Simulation summary

- CeSe2S (P21/m): r2SCAN+rVV10 shifted to the HSE06 gap refractive index at 589 nm nearly parallel to a* 3.21, principal refractive index at 589 nm (axis inclined 4° to c) 3.44, b-axis refractive index at 589 nm 3.79
- MoAlIn2O6 (R3): r2SCAN+U shifted to the HSE06 gap refractive index perpendicular to the c axis at 589 nm 2.21, refractive index at 589 nm for light polarized along c 2.14
- V2U5K6O23 (P21/c): r2SCAN shifted to the HSE06 gap refractive index at 589 nm for light polarized along c 1.89, n(589 nm) for E ⊥ bc 1.95, b-axis refractive index at 589 nm 1.97
- W2HfO8 (P-3m1): r2SCAN+rVV10 shifted to the HSE06 gap refractive index perpendicular to the c axis at 589 nm 1.97, refractive index at 589 nm for light polarized along c 2.01
- Sc6SeO12 (R-3): r2SCAN shifted to the HSE06 gap refractive index perpendicular to the c axis at 589 nm 2.08, refractive index at 589 nm for light polarized along c 2.05
- PdCaAs (Pnma): r2SCAN shifted to the HSE06 gap index of refraction for a-polarized light (589 nm) 4.59, b-axis refractive index at 589 nm 3.71, refractive index at 589 nm for light polarized along c 4.15
- GaInSr2S5 (Cmc21): r2SCAN shifted to the HSE06 gap index of refraction for a-polarized light (589 nm) 2.47, b-axis refractive index at 589 nm 2.39, refractive index at 589 nm for light polarized along c 2.44
- BaY2Te4 (Cmcm): r2SCAN+rVV10 shifted to the HSE06 gap index of refraction for a-polarized light (589 nm) 3.12, b-axis refractive index at 589 nm 3.06, refractive index at 589 nm for light polarized along c 3.13
- AlNiFrF6 (Imma): r2SCAN+U shifted to the HSE06 gap index of refraction for a-polarized light (589 nm) 1.51, b-axis refractive index at 589 nm 1.52, refractive index at 589 nm for light polarized along c 1.51
- UTl3F8 (I4/mmm): r2SCAN+U shifted to the HSE06 gap refractive index perpendicular to the c axis at 589 nm 1.81, refractive index at 589 nm for light polarized along c 1.80
- ZnCs2Se2 (Ibam): r2SCAN+rVV10 shifted to the HSE06 gap index of refraction for a-polarized light (589 nm) 2.15, b-axis refractive index at 589 nm 2.15, refractive index at 589 nm for light polarized along c 2.25
- C3H10N2O3 (P21/c): r2SCAN+rVV10 shifted to the HSE06 gap real part of the refractive index at 589 nm with the electric field 9° off the a axis 1.55, b-axis refractive index at 589 nm 1.60, refractive index at 589 nm for light polarized nearly perpendicular to the ab plane 1.64
- Ag2RbSbSe4 (I-42m): r2SCAN+rVV10 shifted to the HSE06 gap refractive index perpendicular to the c axis at 589 nm 4.10, refractive index at 589 nm for light polarized along c 3.24
- PaCsOBr4 (C2/m): r2SCAN shifted to the HSE06 gap+SOC b-axis refractive index at 589 nm 1.84, refractive index at 589 nm nearly parallel to a* 1.95, principal refractive index at 589 nm (axis inclined 9° to c) 1.99
- PuLiKS3 (Cmcm): r2SCAN shifted to the HSE06 gap index of refraction for a-polarized light (589 nm) 3.48, b-axis refractive index at 589 nm 2.24, refractive index at 589 nm for light polarized along c 3.30
- Ta2Bi4O11 (P-1): r2SCAN shifted to the HSE06 gap+SOC principal refractive index at 589 nm (axis inclined 32° to c) 2.44, RI at 589 nm (vibration direction 4° from b) 2.47, real part of the refractive index at 589 nm with the electric field 32° off the a axis 2.48